Computed values

Formula, Symmetry, Theory, Result
monoclinic SnI₂·3H₂O, C2, rev-vdW-DF2, net moment 0.0 μB/atom
rhombohedral Ba₄Ti₃GeO₁₂, R3m, r2SCAN, bulk modulus 129 GPa
tetragonal SrRhBi₃, I4mm, r2SCAN, energy of formation -0.4 eV/atom
tetragonal ScTiGe, P4/nmm, r2SCAN, volume 19 Å³/atom